compound, system, theory, remark, result
amorphous Ga-Zn mixed oxide with a molar Ga-to-Zn ratio of 5:1, "Zn atom (bonded to 4 O; 3.45 Å from the defect) at an O vacancy (charge 0; the missing O was bonded to 2 Ga and 1 Zn; nearest metals Ga at 1.3 Å, Zn at 1.8 Å, Ga at 2.4 Å, Ga at 2.9 Å and Zn at 3.5 Å)", r2SCAN, such values missed their lab check; a learned potential made the glass, C_Q (e²qQ/h) of ⁶⁷Zn 10.2 MHz; asymmetry η_Q of the quadrupole coupling tensor 0.28
amorphous Ga-Zn mixed oxide with a molar Ga-to-Zn ratio of 1:5, "Zn atom (bonded to 4 O; 3.25 Å from the defect) at an O vacancy holding one H (charge +1; as H on metal; the missing O was bonded to 1 Ga and 2 Zn; nearest metals Ga at 1.7 Å, Zn at 1.9 Å, Zn at 2.1 Å, Ga at 3.2 Å and Zn at 3.2 Å)", LAK on r²SCAN geometries, such values missed their lab check; a learned potential made the glass, C_Q (e²qQ/h) of ⁶⁷Zn 47.8 MHz
amorphous Ga-Zn oxide (Ga:Zn = 1:1), "Zn atom (bonded to 4 O at 1.96 to 1.99 Å), defect-free, quenched sample 4", LAK on r²SCAN geometries, such values missed their lab check; a learned potential made the glass, C_Q (e²qQ/h) of ⁶⁷Zn -8.1 MHz
amorphous In-Ga-Zn-O (In:Ga:Zn = 5:1:6), "Zn atom (bonded to 4 O; 3.23 Å from the defect) at interstitial H (charge -1; as H on metal; nearest metals Zn at 1.6 Å, In at 2.0 Å, Zn at 2.4 Å, Zn at 2.6 Å and Zn at 3.2 Å)", LAK on r²SCAN geometries, such values missed their lab check; a learned potential made the glass; usually not the lowest form at this charge; includes a lasting rearrangement of the glass, C_Q (e²qQ/h) of ⁶⁷Zn 22.7 MHz
amorphous In-Zn mixed oxide with a molar In-to-Zn ratio of 1:2, "Zn atom (neighbours O at 1.95, 1.96 and 2.02 Å; H at 1.62 Å; nearest metal Zn at 2.65 Å; 1.62 Å from the defect) at an O vacancy holding one H (charge -1; as H on metal; the missing O was bonded to 3 Zn; nearest metals Zn at 1.7 Å, Zn at 1.7 Å, Zn at 2.8 Å, Zn at 3.1 Å and In at 3.1 Å)", HSE06 on r²SCAN geometries, "such values missed their lab check; a learned potential made the glass; it may ionize in a larger cell; metals trap two of the electrons, and in HSE06 such forms are almost never as stable as charge +1; includes a lasting rearrangement of the glass", C_Q (e²qQ/h) of ⁶⁷Zn 19.2 MHz; asymmetry η_Q of the quadrupole coupling tensor 0.84
amorphous In-Ga-Zn-O (In:Ga:Zn = 2:1:2), "Zn atom (bonded to 5 O; 3.86 Å from the defect) at an O vacancy holding one H (charge -1; as H on metal; the missing O was bonded to 1 In, 1 Ga and 1 Zn; nearest metals Ga at 1.8 Å, Zn at 1.9 Å, Zn at 2.5 Å, In at 2.7 Å and Ga at 3.6 Å)", HSE06 on r²SCAN geometries, "such values missed their lab check; a learned potential made the glass; it may ionize in a larger cell; metals trap two of the electrons, and in HSE06 such forms are almost never as stable as charge +1; the sign means little, as η is near 1", C_Q (e²qQ/h) of ⁶⁷Zn -9.0 MHz
amorphous Ga-Zn mixed oxide with a molar Ga-to-Zn ratio of 1:2, "Zn atom (bonded to 3 O and 1 H; to 4 O without the defect; 1.97 Å from the defect) at an O vacancy holding two H (charge 0; as two H on metals; the missing O was bonded to 1 Ga and 3 Zn; nearest metals Ga at 1.8 Å, Zn at 2.1 Å, Zn at 2.2 Å, Zn at 3.1 Å and Zn at 3.2 Å)", r2SCAN, such values missed their lab check; a learned potential made the glass; includes a lasting rearrangement of the glass, C_Q (e²qQ/h) of ⁶⁷Zn 40.5 MHz; asymmetry η_Q of the quadrupole coupling tensor 0.63
amorphous In-Zn oxide (In:Zn = 1:1), "Zn atom (bonded to 4 O; 3.33 Å from the defect) at an O vacancy holding two H (charge 0; as two H on metals; the missing O was bonded to 3 In; nearest metals In at 1.9 Å, In at 2.3 Å, In at 2.4 Å, Zn at 3.2 Å and Zn at 3.3 Å)", LAK on r²SCAN geometries, such values missed their lab check; a learned potential made the glass; includes a lasting rearrangement of the glass, C_Q (e²qQ/h) of ⁶⁷Zn 32.2 MHz
amorphous In-Ga-Zn-O (In:Ga:Zn = 3:2:1), "Zn atom (bonded to 4 O; 3.64 Å from the defect) at interstitial H (charge +1; as a hydroxyl; nearest metals In at 2.6 Å, In at 2.7 Å, In at 2.7 Å, Ga at 2.8 Å and In at 3.0 Å)", LAK on r²SCAN geometries, such values missed their lab check; a learned potential made the glass, C_Q (e²qQ/h) of ⁶⁷Zn 23.2 MHz
amorphous In-Ga-Zn-O (In:Ga:Zn = 4:1:1), "Zn atom (bonded to 4 O; 2.79 Å from the defect) at interstitial H (charge +1; as a hydroxyl; nearest metals In at 2.7 Å, Zn at 2.7 Å, Zn at 2.8 Å, In at 2.8 Å and In at 2.9 Å)", HSE06 on r²SCAN geometries, such values missed their lab check; a learned potential made the glass, C_Q (e²qQ/h) of ⁶⁷Zn 19.8 MHz
amorphous In-Zn mixed oxide with a molar In-to-Zn ratio of 1:3, "Zn atom (bonded to 4 O; 3.33 Å from the defect) at interstitial H (charge -1; as a hydroxyl; nearest metals Zn at 2.5 Å, In at 2.5 Å, Zn at 2.6 Å, In at 2.7 Å and Zn at 2.7 Å)", HSE06 on r²SCAN geometries, "such values missed their lab check; a learned potential made the glass; it may ionize in a larger cell; metals trap two of the electrons, and in HSE06 such forms are almost never as stable as charge +1", C_Q (e²qQ/h) of ⁶⁷Zn 20.4 MHz
amorphous In-Ga-Zn-O (In:Ga:Zn = 4:2:3), "Zn atom (bonded to 4 O; 4.00 Å from the defect) at interstitial H (charge +1; as a hydroxyl; nearest metals In at 2.6 Å, In at 2.7 Å, In at 2.8 Å, In at 2.9 Å and Ga at 3.1 Å)", HSE06 on r²SCAN geometries, such values missed their lab check; a learned potential made the glass, C_Q (e²qQ/h) of ⁶⁷Zn 32.5 MHz
amorphous In-Zn oxide (In:Zn = 2:1), "Zn atom (bonded to 5 O; 3.79 Å from the defect) at an O vacancy holding one H (charge +1; as H on metal; the missing O was bonded to 3 In and 1 Zn; nearest metals In at 2.0 Å, Zn at 2.2 Å, In at 2.2 Å, In at 2.7 Å and Zn at 3.3 Å)", LAK on r²SCAN geometries, such values missed their lab check; a learned potential made the glass, C_Q (e²qQ/h) of ⁶⁷Zn 20.3 MHz
amorphous In-Ga-Zn-O (In:Ga:Zn = 1:1:4), "Zn atom (bonded to 4 O; 3.68 Å from the defect) (the lower in coupling of 2 such) at interstitial H (charge +1; as a hydroxyl; nearest metals Zn at 2.4 Å, Zn at 2.5 Å, Zn at 2.5 Å, Zn at 2.7 Å and In at 3.2 Å)", LAK on r²SCAN geometries, "such values missed their lab check; a learned potential made the glass; the sign means little, as η is near 1", C_Q (e²qQ/h) of ⁶⁷Zn 14.7 MHz
amorphous In-Ga-Zn oxide (In:Ga:Zn = 3:1:2), "Zn atom (bonded to 4 O; 3.95 Å from the defect) at interstitial H (charge -1; as H on metal; nearest metals In at 1.9 Å, In at 2.0 Å, Zn at 2.3 Å, Zn at 2.8 Å and In at 3.2 Å)", r2SCAN, such values missed their lab check; a learned potential made the glass; usually not the lowest form at this charge, C_Q (e²qQ/h) of ⁶⁷Zn -27.4 MHz; asymmetry η_Q of the quadrupole coupling tensor 0.24
amorphous In-Ga-Zn-O (In:Ga:Zn = 1:3:6), "Zn atom (bonded to 6 O at 2.08 to 2.46 Å), melt-quench model no. 6, without defects", r²SCAN with semicore states, such values missed their lab check; a learned potential made the glass, C_Q (e²qQ/h) of ⁶⁷Zn -14.1 MHz
amorphous In-Ga-Zn-O (In:Ga:Zn = 2:1:3), "Zn atom (bonded to 4 O; 3.81 Å from the defect) at an O vacancy (charge 0; the missing O was bonded to 2 In, 1 Ga and 1 Zn; nearest metals In at 2.3 Å, In at 2.4 Å, Zn at 2.5 Å, Ga at 3.0 Å and Zn at 3.2 Å)", r2SCAN, "such values missed their lab check; a learned potential made the glass; the sign means little, as η is near 1", C_Q (e²qQ/h) of ⁶⁷Zn -19.4 MHz; asymmetry η_Q of the quadrupole coupling tensor 0.99
amorphous In-Ga-Zn-O (In:Ga:Zn = 1:1:2), "Zn atom (neighbours O at 1.90, 1.95 and 1.96 Å; H at 1.71 Å; nearest metal Ga at 2.85 Å; 1.71 Å from the defect) at interstitial H (charge -1; as H on metal; nearest metals Zn at 1.7 Å, Ga at 1.7 Å, Zn at 2.6 Å, Ga at 3.2 Å and In at 3.3 Å)", LAK on r²SCAN geometries, such values missed their lab check; a learned potential made the glass; usually not the lowest form at this charge; includes a lasting rearrangement of the glass, C_Q (e²qQ/h) of ⁶⁷Zn -12.9 MHz; asymmetry η_Q of the quadrupole coupling tensor 0.28
amorphous Ga-Zn mixed oxide with a molar Ga-to-Zn ratio of 2:1, "Zn atom (bonded to 4 O at 1.95 to 2.19 Å), melt-quench model no. 8, without defects", LAK on r²SCAN geometries, such values missed their lab check; a learned potential made the glass, C_Q (e²qQ/h) of ⁶⁷Zn 26.7 MHz
amorphous In-Ga-Zn oxide (In:Ga:Zn = 3:1:1), "Zn atom (bonded to 6 O at 2.00 to 2.39 Å), defect-free, quenched sample 8", LAK on r²SCAN geometries, such values missed their lab check; a learned potential made the glass, C_Q (e²qQ/h) of ⁶⁷Zn -17.6 MHz
amorphous In-Zn mixed oxide with a molar In-to-Zn ratio of 1:5, "Zn atom (bonded to 4 O; 2.22 Å from the defect) at interstitial H (charge +1; as a hydroxyl; nearest metals Zn at 2.2 Å, Zn at 2.4 Å, Zn at 2.5 Å, Zn at 2.6 Å and Zn at 3.0 Å)", r2SCAN, such values missed their lab check; a learned potential made the glass; includes a lasting rearrangement of the glass, C_Q (e²qQ/h) of ⁶⁷Zn -21.8 MHz; asymmetry η_Q of the quadrupole coupling tensor 0.80
a-InGaZnO₄ obtained at a quenching rate of 3 K ps⁻¹, "Zn atom (bonded to 4 O; 3.30 Å from the defect) at an O vacancy (charge +2; the missing O was bonded to 2 In and 2 Zn; nearest metals Zn at 2.1 Å, In at 2.2 Å, In at 2.3 Å, Zn at 2.5 Å and Ga at 2.7 Å)", LAK on r²SCAN geometries, such values missed their lab check; a learned potential made the glass; includes a lasting rearrangement of the glass, C_Q (e²qQ/h) of ⁶⁷Zn 20.9 MHz
amorphous In-Ga-Zn-O (In:Ga:Zn = 1:3:2), "Zn atom (bonded to 3 O and 1 H; to 4 O without the defect; 1.75 Å from the defect) at an O vacancy holding two H (charge 0; as two H on metals; the missing O was bonded to 1 Ga and 3 Zn; nearest metals Zn at 1.7 Å, Zn at 2.0 Å, Ga at 2.3 Å, Zn at 2.9 Å and Ga at 3.2 Å)", HSE06 on r²SCAN geometries, such values missed their lab check; a learned potential made the glass, C_Q (e²qQ/h) of ⁶⁷Zn -14.3 MHz
amorphous In-Ga-Zn oxide (In:Ga:Zn = 1:4:1), "Zn atom (with a share of the trapped electrons; neighbours O at 1.89, 1.95 and 2.09 Å; nearest metal In at 2.61 Å; 3.49 Å from the defect) at interstitial H (charge -1; as a hydroxyl; nearest metals Ga at 2.3 Å, Ga at 2.5 Å, Ga at 2.5 Å, Ga at 2.9 Å and In at 3.3 Å)", r2SCAN, "such values missed their lab check; a learned potential made the glass; metals trap two of the electrons, and in HSE06 such forms are almost never as stable as charge +1; includes a lasting rearrangement of the glass", C_Q (e²qQ/h) of ⁶⁷Zn 23.7 MHz; asymmetry η_Q of the quadrupole coupling tensor 0.44